DFT results

formula, space group, case, functional, remark, result
(110) MnIrCoAl surface, F-43m, t_film = 10.3 Å, PBEsol, -, average nearest-neighbor distance ⟨d_NN⟩ 2.474 angstrom; slab thickness between the outermost nuclei 8.436 angstrom; closest atom–atom distance 2.374 angstrom
Zr6AlGa2N3, C2/m, -, HSE06, -, bulk modulus 152 GPa
CuP2BiSe6, R-3, "free-standing 2D crystal, 1 layer thick", HSE06+D3, -, energy of cleavage 0.2 J/m²
Zr4MoIn3, P4/mmm, "neutral molybdenum-on-zirconium antisite (12-fold site), 32-atom cell, chemical potentials of the pure elements", HSE06, doubtful: it includes the strain energy of another functional's geometry, formation enthalpy 2.2 eV